Simulation summary

Within r²SCAN, AuTa [P4/nmm] (+1.2% axial strain in the [100] direction) is found to have a lattice parameter c of 8.464 Å, a ρ of 17.75 g/cm³, an average nearest-neighbour interatomic distance of 2.870 Å, a distance from gold to the closest atom in its first coordination shell of 2.870 Å, a largest Au–ligand distance in the first coordination shell of 2.998 Å and a mean transverse normal strain of -0.376 %.

AlGa7S8 [P3m1] (+1% strain along [11-20], no Poisson relaxation) was studied in rVV10 (remark: without LO-TO splitting), where its maximum zone-center phonon frequency (no LO-TO splitting) equals 432 1/cm.

Within rVV10, LaH2I [R-3m] (+3% shear strain between [11-20] and [1-100]) (remark: without LO-TO splitting) is found to have a maximum zone-center phonon frequency (no LO-TO splitting) of 1044 1/cm.

Au5Ta [C2/m] (P = 9 GPa) was studied in HISS+SOC, where its calculated E_gap equals 0.00 eV.

Bi2SnZnK2 [P3m1] was studied in optB86b-vdW, where its heat of formation equals -0.24 eV atom⁻¹.

AlInZn3S6 [R3] was studied in optB88-vdW, where its calculated E_gap equals 1.85 eV.

Sn2CdPbSb4 [I-4] was studied in r²SCAN+SOC, where its volume per atom equals 38.0 Å3/atom.

MoW2TaP4 [Amm2] was studied in HSE12s, where its D(E) averaged from about 0.2 eV below to about 0.2 eV above EF equals 0.277 states/eV per atom.

Within HSE, Mo3W2 [R-3m] is found to have a calculated E_gap of 0.00 eV.

Within GGA-PBEsol, BiLu2Te [R-3m] is found to have a Debye temperature from elastic wave velocities of 201.7 K.

beta-Mo2HfO8 [C2/c] was studied in PET-OMat-S (machine-learned potential), where its lowest optical phonon frequency at Γ (imaginary shown as negative) equals 64.82 1/cm.

Within revTPSS, Ga2BAs2Sb [Imm2] is found to have a volume per atom of 21.1 Å3/atom.